O vacancy with 2 of its neighboring O swapped for 2 N, near the a-Al2O3/a-SiO2 interface, 1.2 Å into the amorphous Al2O3 from interface 1 by TASK (remark: one site in one model; the glass itself may hold the carrier; includes a wider rearrangement of the stack; the same calculation in HSE06 missed its lab check) => transition level above valence band of amorphous Al2O3 (+1/0) 0.03 eV